[DFT-r2SCAN] Si, Nb_Si center, net charge: -1, number of unpaired electrons: 2: distance between Nb and its 4 nearest Si neighbours = 2.50 Å, longitudinal force constant Φ_L(Nb–Si) for the 4 Si atoms nearest to Nb = 9.1 eV/Å²